Simulation summary

Th2N2Te (I4/mmm), hole carriers
functional: r2SCAN with spin–orbit coupling
thermopower at 900 K for a doping level of 1e+18 cm⁻³: 602 μV/K
thermopower at 900 K for a doping level of 1e+19 cm⁻³: 407 μV/K
thermopower at 900 K for a doping level of 1e+20 cm⁻³: 231 μV/K
thermopower at 900 K for a doping level of 1e+21 cm⁻³: 107 μV/K

Sr3Te4O11 (P-1), electron carriers
functional: HSE06 with spin–orbit coupling
thermopower at 900 K for a doping level of 1e+18 cm⁻³: -696 μV/K
thermopower at 900 K for a doping level of 1e+19 cm⁻³: -497 μV/K
thermopower at 900 K for a doping level of 1e+20 cm⁻³: -298 μV/K
thermopower at 900 K for a doping level of 1e+21 cm⁻³: -96 μV/K

W2Sr3O9 (R-3c), electron carriers
functional: HSE06 with spin–orbit coupling
remark: The electrons are so heavy that they may hop rather than move in bands, which the calculation assumes
thermopower at 900 K for a doping level of 1e+18 cm⁻³: -820 μV/K
thermopower at 900 K for a doping level of 1e+19 cm⁻³: -622 μV/K
thermopower at 900 K for a doping level of 1e+20 cm⁻³: -423 μV/K
thermopower at 900 K for a doping level of 1e+21 cm⁻³: -224 μV/K

Ag2S (Cmcm), holes
functional: r2SCAN with spin–orbit coupling
thermopower at 900 K for a doping level of 1e+18 cm⁻³: 772 μV/K
thermopower at 900 K for a doping level of 1e+19 cm⁻³: 575 μV/K
thermopower at 900 K for a doping level of 1e+20 cm⁻³: 378 μV/K
thermopower at 900 K for a doping level of 1e+21 cm⁻³: 191 μV/K

ordered Ga0.75Al0.25N (Pm), hole carriers
functional: r2SCAN with spin–orbit coupling
thermopower at 900 K for a doping level of 1e+18 cm⁻³: 778 μV/K
thermopower at 900 K for a doping level of 1e+19 cm⁻³: 580 μV/K
thermopower at 900 K for a doping level of 1e+20 cm⁻³: 383 μV/K
thermopower at 900 K for a doping level of 1e+21 cm⁻³: 196 μV/K

RhYGe2 (Immm), electron carriers
functional: r2SCAN with spin–orbit coupling
remark: The undoped crystal's own electrons and holes change the coefficient by 10 μV/K or more up to 10²¹ per cm³ at 300 K, up to 10²¹ at 600 K and up to 10²¹ at 900 K, and the second set's often at heavier doping and lower temperature too. Those values hang on the overlap, and on giving electrons and holes the same relaxation time
thermopower at 900 K for a doping level of 1e+18 cm⁻³: -7 μV/K
thermopower at 900 K for a doping level of 1e+19 cm⁻³: -7 μV/K
thermopower at 900 K for a doping level of 1e+20 cm⁻³: -7 μV/K
thermopower at 900 K for a doping level of 1e+21 cm⁻³: -9 μV/K

MgCaSiO4 olivine, hole carriers
functional: r2SCAN with spin–orbit coupling
thermopower at 900 K for a doping level of 1e+18 cm⁻³: 876 μV/K
thermopower at 900 K for a doping level of 1e+19 cm⁻³: 678 μV/K
thermopower at 900 K for a doping level of 1e+20 cm⁻³: 480 μV/K
thermopower at 900 K for a doping level of 1e+21 cm⁻³: 283 μV/K

BiCa4SbS (I4mm), electron carriers
functional: r2SCAN with spin–orbit coupling
remark: The undoped crystal's own electrons and holes change the coefficient by 10 μV/K or more up to 10¹⁸ per cm³ at 900 K, and the second set's often at heavier doping and lower temperature too. Those values hang on the gap, and on giving electrons and holes the same relaxation time. r2SCAN usually makes a gap too narrow. HSE06 gives these bands a gap of 1.03 eV
thermopower at 900 K for a doping level of 1e+18 cm⁻³: -504 μV/K
thermopower at 900 K for a doping level of 1e+19 cm⁻³: -436 μV/K
thermopower at 900 K for a doping level of 1e+20 cm⁻³: -255 μV/K
thermopower at 900 K for a doping level of 1e+21 cm⁻³: -108 μV/K